ScMg3Pt3 (space group Cmmm) was studied in r2SCAN, where its width of hyperbolic range equals 0.00 eV and its mean interband ε2 from 800 to 2500 nm equals 38.

CoV (space group Pm-3m, no. 221) was studied in r2SCAN, where its formation energy equals -0.15 eV/atom.

Within r2SCAN+rVV10, AuKI3 (space group P21/c, no. 14) is found to have an electron density of states mass of 1.1 m_e, an effective density of conduction states at 300 K of 3e+19 per cm³, a distance to the next conduction band of 0.00 eV, a hole mass of 0.51 m_e, a hole density of states mass of 4.1 m_e and an effective density of valence states at 300 K of 2.1e+20 per cm³.

Within r2SCAN+rVV10 shifted to the HSE06 gap, AlGaTl2S4 (space group I-4, no. 82) is found to have an onset of direct absorption at 1 per μm of 3.23 eV, a calculated onset above band gap of 0.38 eV, an onset of direct absorption at 10 per μm of 3.65 eV, a direct absorption at 589 nm of 0.00 per μm and an efficiency of an ideal solar cell 0.5 μm thick by direct absorption of 2.2 %.

Y3Ru2Cu (space group P4/mmm) was studied in r2SCAN, where its quadrupole coupling size (Cu) equals 13.7 MHz and its highest NQR line (Cu) equals 6.83 MHz.

La2Ir2Al (space group Cmce) was studied in r2SCAN, where its states at the Fermi level per eV per atom of its element (La 5d) equals 0.88, its states at the Fermi level per eV per atom of its element (La 4f) equals 0.099, its states at the Fermi level per eV per atom of its element (Ir 5d) equals 0.38 and its states at the Fermi level per eV per atom of its element (Al 3p) equals 0.68.

OsRuCsO6 (space group Imma, no. 74) was studied in r2SCAN, where its mean Bader basin volume (Cs) equals 34.1 Å³, its mean Bader basin volume (Ru) equals 10.0 Å³, its mean Bader basin volume (Os) equals 9.7 Å³ and its mean Bader basin volume (O) equals 12.8 Å³.

Within r2SCAN, NiAg2Sr2O2Se2 (space group I4/mmm, no. 139) is found to have an electron effective mass of 0.47 m_e.

Within r2SCAN+U, alpha-VO4Te is found to have an electrons per atom (filled shells, O 2p) of 4.9 and a band centre from the valence band top (filled shells, O 2p) of -4.06 eV.

YO2 (space group P-1, no. 2) was studied in r2SCAN shifted to the HSE06 gap, where its refractive index at 589 nm (at 33° from c) equals 1.94, its refractive index at 589 nm (at 13° from b) equals 1.98 and its refractive index at 589 nm (at 17° from a) equals 2.15.

PtSeBr2 (space group P-1, no. 2) was studied in r2SCAN with spin–orbit coupling, where its valence spin splitting equals 0.00 meV, its valence spin splitting coefficient α equals 0.00 eV Å, its conduction spin splitting equals 0.00 meV and its conduction spin splitting coefficient α equals 0.00 eV Å.

RuFeHfGe (space group F-43m, no. 216) was studied in r2SCAN, where its volume equals 14.1 Å³/atom.